Computed values

Q: What does RPBE//rev-vdW-DF2 give for CH3CH2OH(ads) → CH3CHOH(ads) + H(ads) on Rh(111) at a F precoverage of 9.9 nm⁻² (supercell area of 1.01 nm²)?
A: The forward barrier E_a,fwd, referenced to the adsorbed reactant is 1.38 eV.